First-principles data

Calculations on monoclinic Ga₂Si₂O₇ (P2₁/c) with HSE06 yield a shortest distance between two atoms of 1.595 Å.
With HSEsol+SOC, we obtain for a trigonal TaMo₅(101̄0) slab (P3̄m1) (11.6 Å film) (remark: doubtful: it includes the strain energy of another functional's geometry) a surface energy of 3.6 J/m².
Calculations on tetragonal Ba₂IrAuGe (P4/nmm) with LDA yield a theoretical band gap of 0.0 eV.
Calculations on the (110) surface of V5MoFe4 (P4/mmm) (8.2 Å film) with vdW-DF2 (remark: doubtful) yield a density of states within about 0.2 eV of the Fermi level of 1.274 states/eV per atom, a spin polarisation near the Fermi level of 6.63 % and a largest spin moment on one atom of 1.448 μB.
With HSE06, we obtain for a neutral S vacancy (site 1 of 4) in MgZn7S4Se4 (P3m1) (48-atom cell) a theoretical widest gap near the Fermi level of 2.346 eV and a theoretical gap between filled and empty levels of 2.346 eV.
Calculations on a tetragonal Sc₂BiO₂(101) slab (I4/mmm) (7.0 Å film) with r2SCAN+D3(BJ)-ATM (remark: doubtful) yield a density of states within about 0.2 eV of the Fermi level of 0.197 states/eV per atom.
With PBEsol, we obtain for the neutral Pd self-interstitial (Pdᵢ) in hexagonal Ti₂PdN (P6₃/mmc) (32-atom cell, from the pure elements) a formation energy of 4.7 eV.
Calculations on the neutral F interstitial (Fᵢ) in monoclinic Ga₅AlAs₅Sb (Pm) (24-atom cell, from the pure elements) with vdW-DF2 (remark: doubtful: it includes the strain energy of another functional's geometry) yield a formation energy of -2.6 eV.
With PBEsol, we obtain for the (110) surface of Ca2Ti3O8 (C2/m) (15.7 Å film) an ionization potential of 6.1 eV.
Calculations on a (112̄0) slab of CdInSbSe (about 9 Å thick (on the ordered crystal's own axes), with As for the outermost Sb) with HISS+SOC yield an ionization potential of 5.8 eV.
Calculations on tetragonal TmNi₂P₂ (I4/mmm) with vdW-DF-cx+U+SOC yield a density of states within about 0.2 eV of the Fermi level of 0.833 states/eV per atom, a largest spin moment on one atom of 1.175 μB and a largest orbital moment on one atom, in size of 2.074 μB.
Calculations on a neutral O vacancy (V_O) in tetragonal RbO₈ (P4/mmm) (36-atom cell, O-rich) with LDA (remark: doubtful: it includes the strain energy of another functional's geometry) yield a formation energy of 1.9 eV.